DFT results

YPt$_{5}$Pd$_{2}$ (#55), Zn-for-Pd substitution, 1 out of 8 by MACE-MPA-0 (machine-learned potential) → substitution energy -0.68 eV
Rh$_{3}$Pt (#194) by DFT (LDA) → density of states within about 0.2 eV of the Fermi level 1.880 states/eV per atom
Al$_{3}$B$_{3}$As$_{4}$Sb$_{2}$ (#156), S-for-As substitution (site 2 of 4), 1 out of 12 by mBEEF (remark: doubtful: it includes the strain energy of another functional's geometry) → substitution energy 0.19 eV
HfSSe, ultrathin sheet by DFT-r2SCAN → ionization energy 6.15 eV